First-principles data

crystal & symmetry & case & functional & remark & result \\
\hline
Ga2Se5 & C2/m & - & HSE12s & - & calculated smallest direct gap 2.364 eV; hole mass (harmonic mean over directions) 0.452 m_e \\
Cd5SSe4 & I-4 & (100) surface, 19.1 Å film & HISS & - & calculated smallest direct gap 1.632 eV \\
ordered Sn0.25Ge0.75 & #122 & (110) surface, 8.3 Å film, hydrogen-capped & r2SCAN & - & calculated smallest direct gap 1.365 eV \\
Zn3MgSe3Te & #160 & - & LDA & - & calculated smallest direct gap 0.467 eV \\
In5P4As & I-4 & - & PBEsol & - & calculated smallest direct gap 0.400 eV \\
HfKO3 & #15 & (010) surface, 11.4 Å film & rMS-RPBEl & doubtful: the gap is so narrow that the bands may be crossed or inverted & calculated smallest direct gap 0.115 eV \\
Ga2In2STe5 & #8 & (010) surface, 6.2 Å film & HISS & doubtful: the cells may differ in a second way, such as a distortion that only some of them made, so their differences needn't come from the stated change & calculated smallest direct gap 2.165 eV \\
tetragonal double perovskite strontium zinc tungstate & - & (100) surface, 11.1 Å film & r2SCAN+D3(BJ)-ATM & - & calculated smallest direct gap 2.746 eV \\
PdNaKS2 & #36 & (010) surface, 5.5 Å film & HSE06 & - & calculated smallest direct gap 2.493 eV \\
GaLiK2As2 & #64 & (110) surface, 14.4 Å film & HISS & - & calculated smallest direct gap 1.801 eV \\
Zn4CdSe2Te3 & #8 & (010) surface, 4.2 Å film & PBEsol & - & calculated smallest direct gap 2.253 eV \\
SnIn4Te5 & #139 & (100) surface, 4.4 Å film & HSE06 & - & calculated smallest direct gap 1.228 eV \\
SnCsF2Br & #8 & (010) surface, 10.7 Å film & HSE12s & - & calculated smallest direct gap 4.040 eV \\
SnSrS2 & #11 & - & HSE06 & - & calculated smallest direct gap 0.946 eV \\
Sr4CaO5 & I4/m & (110) surface, 16.9 Å film & PBEsol & - & calculated smallest direct gap 2.423 eV \\
BiCaO2I & #107 & (100) surface, 6.0 Å film & HISS+SOC & - & calculated smallest direct gap 1.359 eV \\